NiO₆Sb₂Sr (R3), on the lattice of SrPdSb2O6 | HSE06 | magnetic moment 0.20 μB per atom
CoGaO₆Sr (P312) | v2-sregTM | magnetic moment 0.44 μB per atom
Mo2PdNiSi2 (F-43m) | optPBE-vdW | magnetic moment 0.21 μB per atom
Ni₄O₈SiSn (F4̄3m), spins parallel | PBEsol | magnetic moment 0.57 μB per atom
Fe5Ga7 (I4mm) | MS-PBEl | magnetic moment 0.85 μB per atom
Bi₃Co₂MnS₆ (C2/m) | AM05 | magnetic moment 0.18 μB per atom
FeHf₃Rh₂ (P4/mmm), +1.2% biaxial strain in the (001) plane | PBEsol (remark: doubtful) | magnetic moment 0.11 μB per atom
α-O (C2/m) | mTASK | magnetic moment 1.00 μB per atom
CoPd5 (R32), at 12 GPa | LDA | magnetic moment 0.61 μB per atom
FeIr₄ (R3̄m) | PBEsol (remark: doubtful: two programs disagree under PBEsol) | magnetic moment 0.48 μB per atom
Co₂W (Fd3̄m), spins ferromagnetic | TM | magnetic moment 0.29 μB per atom
IrMn (P4/mmm), +1% biaxial strain in the (001) plane | HSE06 | magnetic moment 0.00 μB per atom
Na2OsRuF12 (C2) | r2SCAN (remark: doubtful: the cells may be in different spin or electronic states, so their differences needn't come from the stated change) | magnetic moment 0.38 μB per atom
FeO₆Sc₂V (R3), -1.6% biaxial strain in the (0001) plane | HSE06 | magnetic moment 0.70 μB per atom
AlFeO₄ (P2₁/c), on the lattice of RuAlO4 | HSE06 | magnetic moment 0.51 μB per atom
FeMnPtTi (F4̄3m), +1.5% biaxial strain in the (001) plane | PBEsol | magnetic moment 1.24 μB per atom
orthorhombic CoMnSi | TM | magnetic moment 1.24 μB per atom
F₆NiSb (R3̄), at 6 GPa | WC | magnetic moment 0.17 μB per atom
Ta3FePd (Cmme) | HSE06 | magnetic moment 0.40 μB per atom
Ni₉Sn₂Zn (P4/mmm) | r2SCAN | magnetic moment 0.18 μB per atom
MgRhCo2C (P4/mmm), +2.25% biaxial strain in the (001) plane | MN15-L | magnetic moment 0.52 μB per atom
AlB₄Mn₂W (Pmmm) | HISS | magnetic moment 0.63 μB per atom
CoFe₅Ni₂Pd₂ (P4/mmm) | HISS | magnetic moment 2.00 μB per atom
Ca2LuRuO6 (C2/m) | v2-sregTM | magnetic moment 0.30 μB per atom
Ga₅RuU (P4/mmm) | PBEsol+SOC (remark: not the ground state) | magnetic moment 0.14 μB per atom
Sr2CoZnO2S2 (P3m1) | WC | magnetic moment 0.38 μB per atom
O₄TaTi (I4̄m2) | LAK | magnetic moment 0.14 μB per atom
MgVO3 (Cmcm), +0.8% biaxial strain in the (100) plane | TASK | magnetic moment 0.20 μB per atom
Fe₆In₂N (P4/mmm) | r2SCAN | magnetic moment 1.67 μB per atom
Al₂FeIr₂PdTi₂ (P4̄m2) | PBEsol+SOC | magnetic moment 0.07 μB per atom
CrAuPd6 (P4/mmm) | optB88-vdW (remark: not the ground state) | magnetic moment 0.35 μB per atom
LiSmPd2P2 (P-3m1) | PBEsol+SOC | magnetic moment 0.91 μB per atom